First-principles data

Within r2SCAN, plutonium-site scandium in C15 PuIr2 (1 in 8) is found to have an electronic DOS in a window of about ±0.4 eV centered on the Fermi energy of 1.616 states/eV per atom, a spin polarization around the Fermi energy of 69.65 %, a total spin moment ms of the cell of 33.73 μ_B and a maximum local spin moment of 5.183 μ_B.
A (10-10) slab of Co3 Fe2 Ga1 (#164) (6.9 Å film) was studied in r2SCAN, where its electronic DOS in a window of about ±0.2 eV centered on the Fermi energy equals 0.411 states/eV per atom and its maximum local spin moment equals 3.195 μ_B.